an O vacancy near the interface of amorphous SiO2 on β-Ga2O3(010), 1.5 Å into the amorphous SiO2 from interface 1, at a site bonded to 2 Si; HISS (remark: one site in one model; includes a wider rearrangement of the stack; the same calculation in HSE06 missed its lab check); (+2/0) trap energy level above the β-Ga2O3 valence band (ET − EV) 2.67 eV
V_O near the a-Al2O3/β-Ga2O3(-201) interface, site with 3 Ga nearest neighbours, 1.1 Å into β-Ga2O3 from interface 1; r2SCAN (remark: one site in one model; not converged with the cell's size; the same calculation in HSE06 missed its lab check); (+2/0) trap energy level above the β-Ga2O3 valence band (ET − EV) 1.44 eV